With r2SCAN+rVV10, we obtain for LuRbSe2 (R-3m, no. 166) a B_0 of 44 GPa.

Calculations on ZrTiSe4 (P2/m) with r2SCAN+D4 yield a B_0 of 32 GPa.

With r2SCAN+rVV10, we obtain for TiNbRu2 (Fm-3m) a B_0 of 246 GPa.

Calculations on HfMnGe (P-62m) with r²SCAN yield a B_0 of 124 GPa.

Calculations on Au2GaIn (P21/m, no. 11) with r²SCAN yield a B_0 of 75 GPa.

With r²SCAN, we obtain for potassium tetraborate (P-1, no. 2) a B_0 of 48 GPa.

With r2SCAN+rVV10, we obtain for CuRh2Ti (Fm-3m, no. 225) a B_0 of 224 GPa.

With r²SCAN, we obtain for DyGePd5 (P4/mmm, no. 123) a B_0 of 150 GPa.

Calculations on Ti5Cu3 (P4/mmm) with r²SCAN yield a B_0 of 134 GPa.

With r2SCAN+rVV10, we obtain for BrClK2 (R-3m, no. 166) a B_0 of 19 GPa.

With r2SCAN+rVV10, we obtain for double perovskite CaO6Sr2U a B_0 of 113 GPa.

With r²SCAN, we obtain for Ca3Ga4 (Immm, no. 71) a B_0 of 39 GPa.

Calculations on ScGe2 (Cmcm) with GGA-PBEsol yield a B_0 of 90 GPa.

Calculations on Sc3Te (Cmcm) with r2SCAN+rVV10 yield a B_0 of 71 GPa.

Calculations on Ge3LaRh6Si (P-6m2, no. 187) with r²SCAN yield a B_0 of 195 GPa.

Calculations on CoSn2Zr6 (P-62m, no. 189) with r²SCAN yield a B_0 of 116 GPa.